We ran r2SCAN+rVV10 on a silicon dangling bond back-bonded to three oxygen atoms near the interface of SiO2 with Si0.5Ge0.5(001) coherently strained to Si (3.6 Å into the amorphous SiO2 from interface 2, total charge 0, reaction: Si-H + HF → Si-F + H2) (remark: one path at one site in one model; not checked against measurements) and found that its ΔETS relative to a lone neutral passivated DB and HF gas is 1.00 eV, its energy of the reaction end point, taking the isolated charge-neutral passivated site plus HF(g) as zero is -1.61 eV and its total-energy change from separated reactants to separated products is -1.52 eV.